First-principles data

Ba2CaNbO6 in C2/m
functional: DFT-r2SCAN
minimum distance between any two atoms: 1.987 angstrom

KRb3AuBr2Cl in Pm
functional: PET-OMAD-S (machine-learned potential)
transverse elastic wave velocity in the polycrystal: 1.375 km s⁻¹
θ_D from elastic constants: 135.7 K